Computed values

Q: What does ωB97M-V//ωB97X-D3(BJ) give for dissociative ionization of gaseous RhF6 into RhF5 + F⁺ + 2 e⁻ by electron impact (remark: not checked against measurements; far from the other functionals)?
A: The thermochemical threshold energy at 0 K is 19.03 eV.

Q: What does ωB97M-V//ωB97X-D3(BJ) give for dissociative electron attachment to gas-phase GaHF2 yielding F⁻ and GaHF (remark: not checked against measurements)?
A: The thermochemical threshold energy at 0 K is 2.07 eV.

Q: What does B2GP-PLYP-D3(BJ)//ωB97X-D3(BJ) give for non-resonant production of the Ca⁺/S⁻ ion pair by electron impact on gaseous CaS (remark: not checked against measurements)?
A: The thermochemical threshold energy at 0 K is 7.21 eV.

Q: What does PBE0-D3(BJ)//ωB97X-D3(BJ) give for the formation of the AsOBr2⁺/Br⁻ ion pair (cation rearranged) in electron collisions with free AsOBr3 molecules (remark: not checked against measurements)?
A: The thermochemical threshold energy at 0 K is 8.04 eV.

Task: estimate the r2SCAN-D4//ωB97X-D3(BJ) result for dissociative electron attachment to gas-phase CHFClBr yielding Br⁻ and CHFCl (remark: not checked against measurements).
Answer: thermochemical threshold energy at 0 K -0.69 eV

Task: estimate the PBE0-D3(BJ)//ωB97X-D3(BJ) result for the gas-phase dissociative electron attachment e⁻ + SnMe3(NEt2) → SnMe3⁻ + NEt2 (remark: not checked against measurements).
Answer: thermochemical threshold energy at 0 K 1.06 eV

Q: What does r2SCAN-D4//ωB97X-D3(BJ) give for the gas-phase dissociative electron attachment e⁻ + Hf(CF3)(OMe)3 → Hf(CF3)(OMe)2 + OCH3⁻ (remark: not checked against measurements)?
A: The thermochemical threshold energy at 0 K is 3.85 eV.

Task: estimate the PBE0-D3(BJ)//ωB97X-D3(BJ) result for the gas-phase dissociative electron attachment e⁻ + AlH(NEtMe) → AlH⁻ + NEtMe (remark: not checked against measurements).
Answer: thermochemical threshold energy at 0 K 2.16 eV